Simulation summary

tetragonal germanium dioxide, substitutional Ca impurity at the Ge site (Ca_Ge)
functional: DD-RSH-CAM
distance between Ca and its nearest neighbor O in the 0 charge state: 2.11 Å
displacement of Ca from the lattice site in charge state 0: 0.00 Å
distance between Ca and its nearest neighbor O in the -1 charge state: 2.10 Å
displacement of Ca from the lattice site in charge state -1: 0.09 Å
distance between Ca and its nearest neighbor O in the -2 charge state: 2.13 Å
displacement of Ca from the lattice site in charge state -2: 0.00 Å